First-principles data

Task: estimate the BEEF-vdW on rev-vdW-DF2 geometries result for an ordered monolayer of the thiol C12H26S (R-SH → RS* + H*, R = dodecyl, H* on a surface anion) on bare monoclinic HfO2(001) (remark: this kind of calculation missed its lab check; at one density or more, includes a rearrangement of the surface).
Answer: coverage Γ with the lowest energy per adsorbed molecule (2.53 or 3.79) 2.53 molecules/nm²

Task: estimate the rev-vdW-DF2 result for an ordered monolayer of the phosphonic acid C8H19O3P (R-PO(OH)2 → RPO3* + H2, R = octyl) on clean Ru(0001) (remark: this kind of calculation missed its lab check).
Answer: molecular areal density of lowest energy per molecule (candidates 3.17, 3.97 and 4.54) 3.97 molecules/nm²

Q: What does rev-vdW-DF2 give for an ordered monolayer of the phosphonic acid C12H24F3O3P (R-PO(OH)2 → RPO3H* + ½ H2, R = 12,12,12-trifluorododecyl) on bare W(110) (remark: this kind of calculation missed its lab check)?
A: The molecular areal density of lowest energy per molecule (candidates 3.54, 4.04 and 4.72) is 4.72 molecules/nm².

Task: estimate the r2SCAN+rVV10 on rev-vdW-DF2 geometries result for an ordered monolayer of the carboxylic acid C3H6O2 (R-COOH → RCOO* + ½ H2, R = ethyl) on clean Cu(111) (remark: this kind of calculation missed its lab check).
Answer: molecular areal density of lowest energy per molecule (candidates 3.64, 4.55 and 5.21) 4.55 molecules/nm²

Q: What does r2SCAN+rVV10 on rev-vdW-DF2 geometries give for an ordered monolayer of the amine C6H7N (R-NH2 → RNH2*, R = phenyl) on pristine (101) face of TiO₂ in the anatase structure (remark: this kind of calculation missed its lab check)?
A: The molecular areal density of lowest energy per molecule (candidates 2.58, 3.45 and 5.17) is 2.58 molecules/nm².